FeAl2F9 (space group P-3m1), +2% biaxial strain in the (0001) plane, other dimensions held | PBE | net magnetic moment: 0.4 μB/atom
NiB (nickel monoboride) (space group P63/mmc), in the unit cell of RhB | LDA | net magnetic moment: 0.0 μB/atom
GaCrBr6, atomically thin sheet | LDA | net magnetic moment: 0.4 μB/atom
MnTiSr2O6 (space group P4/mmm) | PBE+U (remark: not the ground state) | net magnetic moment: 0.3 μB/atom
corundum-type V2O3 (space group R-3c), -1.5% uniaxial strain along [0001] | PBE | net magnetic moment: 0.4 μB/atom
B2 CoHf (space group Pm-3m) | r2SCAN (remark: not the ground state; doubtful) | net magnetic moment: 0.5 μB/atom
bcc cobalt metal | r2SCAN | net magnetic moment: 1.9 μB/atom; vs lab value: saturation moment per atom = 1.41 μB (bcc)
CoRh2O4 (space group Fd-3m), -1% biaxial strain in the (001) plane | PBEsol | net magnetic moment: 0.0 μB/atom